With DFT-r2SCAN, we obtain for Zn3(HPO4)(SeO3)2·H2O (P-1) a splitting of the top two valence bands of 0.09 eV.
Calculations on InRb2P2S7 (C2/m) with r2SCAN+rVV10 yield a splitting of the top two valence bands of 0.05 eV.
Calculations on SnLaF5 (C2/c) with DFT-r2SCAN yield a splitting of the top two valence bands of 0.32 eV.
With DFT-r2SCAN, we obtain for ordered Hg0.5Zn0.5S (P-4m2) a splitting of the top two valence bands of 0.00 eV.
With r2SCAN+rVV10, we obtain for SeO2 (selenium(IV) oxide) (P4_2/mbc) a splitting of the top two valence bands of 0.00 eV.
With r2SCAN+rVV10, we obtain for ScGa2Br5 (C2/c) a splitting of the top two valence bands of 0.10 eV.
Calculations on Cs4AsBr (C2/c) with r2SCAN+rVV10 yield a splitting of the top two valence bands of 0.00 eV.
With r2SCAN+rVV10, we obtain for InBiBa2Te5 (Cmc2_1) a splitting of the top two valence bands of 0.05 eV.
Calculations on BiTm2K3Te6 (C2/m) with r2SCAN+rVV10 yield a splitting of the top two valence bands of 0.00 eV.
Calculations on Cd2KCs3Cl8 (P-3m1) with r2SCAN+rVV10 yield a splitting of the top two valence bands of 0.00 eV.
With r2SCAN+rVV10, we obtain for Al2TeSCl2 (Cm) a splitting of the top two valence bands of 0.46 eV.
Calculations on Re3Tl2S6 (C2/c) with DFT-r2SCAN yield a splitting of the top two valence bands of 0.18 eV.
With r2SCAN+rVV10, we obtain for C16H14 (P2_1) a splitting of the top two valence bands of 0.00 eV.
Calculations on C9H11Cl3N2O5 (P-1) with r2SCAN+rVV10 yield a splitting of the top two valence bands of 0.22 eV.
Calculations on Al2Mg2Se5 (P-3m1) with r2SCAN+rVV10 yield a splitting of the top two valence bands of 0.00 eV.
With DFT-r2SCAN, we obtain for Li4Hf3S8 (R-3m) a splitting of the top two valence bands of 0.00 eV.